r²SCAN-D4//ωB97X-D3(BJ) gives the gas-phase dissociative ionization e⁻ + SiMe2F2 → SiMe2F⁺ + F + 2 e⁻ (remark: not checked against measurements) a thermochemical threshold at 0 K of 13.70 eV.

r²SCAN+rVV10 on rescaled rev-vdW-DF2 geometries predicts that the Pt(111) slab with a single As-for-Pt substitution at 2.3 Å depth (remark: the same calculation in rev-vdW-DF2 missed its lab check on pure metals) has a ΔE for host + AsH3(g) → host with As in place of one Pt + 3/2 H2(g) + Pt(s) of -1.07 eV and an energy change on moving the impurity to this site from an equivalent site 4.6 Å below the surface of -0.44 eV.

r²SCAN-D4/SMD//B3LYP-D4 gives the aqueous cleavage of the Si-N bond of Si(NH2)3-NHSiH3 (a cluster model of silicon nitride) by water (helped by acetic acid) (3 additional explicit H₂O, etchant at 1 mol L⁻¹, associative reaction path) (remark: this method missed its lab check; the change with temperature is unreliable; ωB97M-V's Si-N barriers are far below those from measured etch rates) a per-bond log10 TST rate (rate in s⁻¹) for 1 M etchant at T = 80 °C of 8.2.

HSE06-D3(BJ)//r²SCAN+rVV10 gives the reaction O-H* + AlMe2(OiPr) → O-AlMe(OiPr)* + CH4 (AlMe2(OiPr) = isopropoxodimethylaluminium) on amorphous SiO2 with 4.1×10¹⁴ OH/cm² (supercell area of 1.45 nm²) (remark: not checked against measurements; one patch of a glass that a learned potential made; the slab has a lower form) an overall reaction energy, separated reactants to separated products of -3.09 eV.